(100) surface of β-ZrF4 with one ZrF4 unit added, reaction Zr* + 4 F* + TMEDA(g) → ZrF4(TMEDA)(g) (TMEDA = tetramethylethylenediamine) at the added Zr atom (originally bonded to 6 F), 1.54 nm² slab cell; r2SCAN+rVV10 (remark: not checked against measurements); overall reaction energy per atom removed: -0.01 eV
gaseous W(NtBu)(NMe2)⁺, singlet, cation of: (tert-butylimido)(dimethylamido)tungsten; ωB97X-D3(BJ) (remark: a ground state's spin is unsure); shortest W–N bond length (central atom to ligand): 1.683 angstrom; center-to-ligand d_max(W–N): 1.842 angstrom; angle between two W–N bonds: 104 deg
V_N near the Si3N4/Si(001) interface, 3.7 Å into the amorphous Si3N4 from interface 1, total charge +1, reaction: the N vacancy + H2 → 2 H on its cations; hybrid DFT (HSE06) (remark: one path at one site in one model; not checked against measurements); ΔE = E_final − E_initial: -0.93 eV
free-standing (100) slab of polar orthorhombic (Pca21) HfO2 with 8 cation layers, c-axis polarization, 2 H2O added to each side of the slab, in-plane cell area 25 Å²; r2SCAN+rVV10 (remark: not checked against measurements); polar displacement ratio u_mid/u_bulk (mid-film component along u_bulk): 98 %; magnitude of the lateral cation–anion polar displacement at the film's mid-thickness: 0.281 angstrom; magnitude of the out-of-plane cation–anion polar displacement at the film center: 0.000 angstrom
a-InGaZnO (In:Ga:Zn = 1:3:6), O atom (bonded to 1 In and 3 Zn; 3.45 Å from the defect) at interstitial H (charge -1; as H on metal; nearest metals Ga at 1.7 Å, Zn at 1.8 Å, Ga at 2.2 Å, Ga at 2.6 Å and In at 3.5 Å); HSE06 on r2SCAN geometries (remark: such values missed their lab check; a learned potential made the glass; usually not the lowest form at this charge); oxygen-17 quadrupolar coupling C_Q: 2.79 MHz
an isolated pair of neutral H and Mn atoms, lowest electronic state found, positive if the Mn end is positive; scalar-relativistic r2SCAN; μ(R = 1.2 Å): 1.24 D; μ(R = 1.3 Å): 1.19 D
gaseous Cr(CO)4, name: tetracarbonylchromium; ωB97M-V//ωB97X-D3(BJ); first vertical ionization energy: 7.77 eV
a single Mo adatom on Co(0001) with Ag in a quarter of its top layer; RPBE (remark: the same calculation in r2SCAN+rVV10 missed its lab check on metal adatoms; functionals disagree on its spin; the added element's arrangement is assumed); Eb of the adatom relative to the free atom (negative = bound): -3.715 eV
a-GaZnO (Ga:Zn = 1:1), O atom (bonded to 3 Ga at 1.83 to 2.00 Å), quenched sample no. 1, free of defects; LAK on r2SCAN geometries (remark: such values missed their lab check; a learned potential made the glass); oxygen-17 quadrupolar coupling C_Q: 5.38 MHz
Ba–Pb pair (neutral atoms, isolated), lowest-energy state found, with respect to the isolated atoms; scalar-relativistic MP2 (remark: not checked against measurements; lacks spin-orbit coupling, which matters here); two-body interaction energy at 2 Å separation: 8.979 eV; two-body interaction energy at 2.2 Å separation: 3.824 eV; two-body interaction energy at 2.4 Å separation: 1.372 eV; two-body interaction energy at 2.6 Å separation: 0.306 eV; two-body interaction energy at 2.8 Å separation: -0.531 eV
pristine Ir(111), C atom (bonded to 3 H and C; C-C 1.52 Å; 3.0 Å above the adsorbate-free surface's top heavy atom) of intact adsorbed AlEt3, coverage 0.98 × 10¹⁴ cm⁻²; RPBE ΔSCF on r2SCAN+rVV10 geometries (remark: its lab check passed, but had no case like this; partly dissociated, with a bond stretched by over 18%); C 1s binding energy (referenced to the Fermi level, calibrated to one measured line): 284.08 eV
Ti ad-cluster of 2 atoms on Ta(110), lowest-lying isomer found, unreacted with the support; r2SCAN+rVV10 (remark: this method missed its lab check); per-atom dissociation energy of the supported cluster into isolated adatoms: 0.11 eV; adatom detachment energy (one atom, final state an isolated adatom): 0.21 eV; energy per atom above the bulk-metal reference: 0.16 eV; binding energy per atom relative to free atoms (positive = bound): 4.72 eV
gas-phase reaction TeH(NHtBu) → Te + tBuNH2; PBE0-D3(BJ) (remark: not checked against measurements; spin-orbit coupling is treated only roughly); molar enthalpy of reaction, Δ_rH_m, at 298 K: 56.3 kJ mol⁻¹; reaction entropy at 298 K and 1 bar: 121 J/(mol K)
atomic Cl adsorbed on amorphous SiO2 with 4.1 Si-CH3 per nm², coverage 0.69 per nm², reacted: on 1 Si, CH3 came loose from the slab, and in the surface 1 Si-C bond opened; RPBE-D3//r2SCAN+rVV10 (remark: not checked against measurements; one small patch, and a learned potential made the glass; other products may be lower); reactive adsorption energy from the gas (negative if exothermic): -1.11 eV
tetragonal P42/nmc phase of ZrO2 with Ge on 3.12% of the cation sublattice and charge-uncompensated vacancies on 1.56% of the O sublattice, zero pressure, one Zr31GeO63 SQS; r2SCAN+rVV10; effective coordination number of germanium: 3.1; average first-shell bond length of Ge: 1.938 angstrom; effective coordination number of zirconium: 6.6; average first-shell bond length of Zr: 2.148 angstrom; effective coordination number of oxygen: 3.3; average first-shell bond length of O: 2.145 angstrom
wet-etch step in which aqueous OH⁻ breaks the Ge-Si bond of the SiGe cluster model GeF3-SiH3, 3 extra explicit H2O, [etchant] = 1 M, associative pathway; DLPNO-CCSD(T)/CBS//B3LYP-D4 plus ωB97M-V/SMD solvation (remark: this method missed its lab check; ωB97M-V's barriers for Ge and SiGe are far above those from measured etch rates); free energy of activation ΔG_act (25 °C, max. rise from reactants or any prior minimum): 167.8 kJ mol⁻¹; per-bond log10 TST rate (rate in s⁻¹) for 1 M etchant at T = 25 °C: -16.6
Si(111), with one H on each top Si atom, etch step (*Si)SiBr3 + H2O(g) → *SiH + SiBr3(OH)(g) (H2O breaking the last Si-Si back bond), 1.15 nm² cell; RPBE//r2SCAN+rVV10 (remark: r2SCAN+rVV10 missed its lab check on barriers); activation energy from the adsorbed state: 1.72 eV; ΔETS vs. isolated reactants: 1.79 eV; reverse activation energy relative to the adsorbed products: 2.71 eV; ΔE_overall (maximum of later-state minus earlier-state energy, incl. desorption): 1.79 eV
Ti(NMe2)4 adsorbed on bare Ge(100), with buckled dimers (p(2×2)), molecular adsorption, coverage 0.78 nm⁻²; r2SCAN+rVV10; d_min(Ti_ads-Ge_surf): 2.82 angstrom; d_min(N_ads-Ge_surf): 2.01 angstrom; largest change in Ti-N bond length on adsorption: 0.341 angstrom; largest change in C-N bond length on adsorption: 0.036 angstrom; largest change in C-H bond length on adsorption: -0.012 angstrom
clean MgO(100) surface, O atom (bonded to C, and to Mg of the surface; accepting an H bond from O) of intact adsorbed acetylacetone (enol), coverage 0.71 × 10¹⁴ cm⁻²; PBEsol ΔSCF on r2SCAN+rVV10 geometries (remark: not checked against measurements; at best metastable, as a reacted form is lower; less sure, as electrons probably drifted into a level that the hole pulls down); O 1s BE shift (ref. C-bonded O in Hacac gas): -0.21 eV
amorphous WO3 with 4.1 OH per nm² (a model of tungsten's native oxide), reaction Ru(C6H6)(chd) → Ru(C6H6)* + chd (Ru(C6H6)(chd) = (benzene)(1,3-cyclohexadiene)ruthenium), 1.46 nm² cell, gas at 10 Pa; transition-state theory on rev-vdW-DF2//r2SCAN+rVV10 (remark: this method missed its lab check on sticking probabilities; a lower path may exist; from a constrained structure, not a true saddle; its electronic state is in doubt; may be too low, as electrons probably enter the slab's coarsely sampled conduction band; one patch of a glass that a learned potential made; with estimated vibrations); Arrhenius activation energy Ea with the adsorbed state as initial state, T = 250 °C: 1.62 eV; log10 of the rate constant from the adsorbed state in s⁻¹ at 250 °C: -2.9; log10 of the reactive sticking coefficient at 250 °C: -14.0
cubic Ru in Fm-3m, Ga_Ru at the (111) CTB; PBEsol on r2SCAN geometries (remark: not checked against measurements; the reference site may not be converged); segregation energy at the site closest to the fault plane (negative = bound): 0.134 eV; E_seg at the most stable site near the fault, negative for binding: -0.064 eV
HfO2/SiO2/Si(001) structure with nitridation of the SiO2 layer, mean line of the regular Si atoms inside the amorphous SiO2 on the channel's lower face in a stack; r2SCAN ΔSCF on HSE06 geometries (remark: one small model of the interface; the frozen core made Si's shifts 12% too large in test molecules; includes this model's interface dipole); Si 2p BE shift (reference: mean Si⁰ peak position inside the Si layer): 3.86 eV
Mn at the coincidence interface of Rh(111) with Si-terminated 3C-SiC(111), one solute atom per 0.75 nm², matched at 4:3 surface cells, rotated by 30°, SiC strained by 0.7% and 0.7%; DFT (r2SCAN) (remark: not checked against measurements; an idealized interface, with no sites tried inside the SiC; the conductor would break within itself first; includes a transfer of charge that parted faces wouldn't have); free-surface segregation energy of a solute from a substitutional site in bulk Rh to the SiC fracture surface (negative if bound): 0.74 eV
Ag in Fm-3m, free-standing 0.24 nm thick (111) film, 1 atomic layer, 300 K, current along [10-1]; RPBE on rescaled r2SCAN geometries (remark: not checked against measurements); ballistic conductance per unit width at E − EF = -0.2 eV: 2.86 G₀/nm; ballistic conductance per unit width at E − EF = -0.1 eV: 2.90 G₀/nm; ballistic conductance per unit width at E − EF = +0.1 eV: 2.98 G₀/nm; ballistic conductance per unit width at E − EF = +0.2 eV: 3.02 G₀/nm
O vacancy near the Al2O3/As-terminated In0.5Ga0.5As(001) interface, 1.0 Å into the amorphous Al2O3 from interface 1, the upper As-terminated (001) face of In0.5Ga0.5As against Al2O3, total charge 0, reaction: the O vacancy + H2 → 2 H on its cations; RPBE (remark: one path at one site in one model; not checked against measurements); Ea,fwd: 0.59 eV
cubic NiAl in Pm-3m, niobium on a nickel site at an antiphase domain boundary lying on (110), R = 1/2[1-11], after in-plane sliding away from the ideal structure; DFT (r2SCAN) (remark: not checked against measurements); segregation energy at the site closest to the fault plane (negative = bound): -0.594 eV
bare Cu(111) surface, reaction RuCp2 → C10H9Ru* + H* (by C-H scission; RuCp2 = bis(cyclopentadienyl)ruthenium) at a full inhibitor layer of acetic acid (bound by AcOH → C2H3O2* + ½ H2; 6.7 per nm²), less one molecule per cell,, in-plane cell area 1.48 nm²; r2SCAN+rVV10 (remark: an unconfirmed saddle; the inhibitors move aside, over an unknown barrier); net Bader charge of the reacting Cu atom at the TS: 0.19 e; net Bader charge of the reacting C atom at the TS: -0.29 e; net Bader charge of the reacting H atom at the TS: -0.07 e
clean RuAl(110) surface, C atom (bonded to H and 2 C, and to Ru of the surface; one of 4 alike) of intact adsorbed aniline, coverage 1.00 × 10¹⁴ cm⁻²; r2SCAN+rVV10; length of the C–H bond: 1.08 angstrom; min. C-C bond distance: 1.44 angstrom; maximum bond distance r_max(C–C): 1.46 angstrom; r(C_ads–Ru_surf): 2.19 angstrom; height relative to the topmost heavy atom of the surface before adsorption: 2.2 angstrom
adsorbate-free In2O3(111) (bixbyite), reaction In* + Hdmae(g) → In(dmae)* + H* (on O) (dmae = 2-dimethylaminoethoxide) at a top In atom (originally bonded to 5 O), 1.78 nm² slab cell; RPBE//r2SCAN+rVV10 (remark: not checked against measurements); energy change on ligand uptake: -0.73 eV
gaseous HCOOH, name: formic acid; binary-encounter-Bethe (BEB) theory on Hartree-Fock orbitals with an ωB97M-V threshold (remark: not checked against measurements); electron-impact total ionization cross section (TICS) at 12 eV: 0.0342 Å²; electron-impact total ionization cross section (TICS) at 15 eV: 0.290 Å²; electron-impact total ionization cross section (TICS) at 20 eV: 0.963 Å²; electron-impact total ionization cross section (TICS) at 30 eV: 2.50 Å²; electron-impact total ionization cross section (TICS) at 50 eV: 4.11 Å²; electron-impact total ionization cross section (TICS) at 70 eV: 4.71 Å²
the gas-phase reaction Hf(CF3)(OMe)3 → Hf(CF3)(OMe)2 + OMe; a collision-limit estimate on ωB97M-V//PBE0-D3(BJ) (remark: not checked against measurements; a species has a lower, rearranged form); upper bound on log10(k∞/s⁻¹) at 200 °C: -36.9; upper bound on log10(k∞/s⁻¹) at 300 °C: -26.9; upper bound on log10(k∞/s⁻¹) at 400 °C: -19.8
Cr-substituted wurtzite AlN (50% cation-site substitution), 0 GPa, one Al24Cr24N48 quasirandom supercell, spatially uniform +P to −P switching through P6_3/mmc; DFT (r2SCAN) (remark: not checked against measurements; an electronic state is unsure; a structure has almost no gap, so the k-mesh may be too coarse); ferroelectric switching energy barrier: 10.3 meV per formula unit; E_reversed − E_initial (dopants fixed in place): 0.0 meV per formula unit